Simulation summary

Crystal & Space group & System & Functional & Remark & Result \\
\hline
Mo$_2$GaC MAX phase & P6$_3$/mmc & +2% [1$\bar{1}$00] uniaxial strain, lateral dimensions fixed & r2SCAN meta-GGA & - & lowest ω$_{opt}$(Γ) (< 0 if imaginary) 77.75 cm-1 \\
ordered P$_2$Se$_{0.25}$S$_{0.75}$ & P1 & - & vdW-DF3-opt1 & doubtful: it includes the strain energy of another functional's geometry & mixing enthalpy with respect to C2/m P$_2$Se and C2/m P$_2$S 0.410 meV/atom \\
ordered Mg$_{0.75}$Zn$_{0.25}$Se & R$\bar{3}$m & P = 2.5 GPa & r2SCAN meta-GGA & - & volumetric strain -3.253 % \\
Al4P2AsSb & Amm2 & - & vdW-DF-cx & - & direction-averaged hole mass m$_h$ (harmonic mean) 0.266 mₑ \\